DFT results

HSE06@PBE run on HfSn₃O₈ (I-42m), at 10 GPa finished: calculated bandgap = 3.72 eV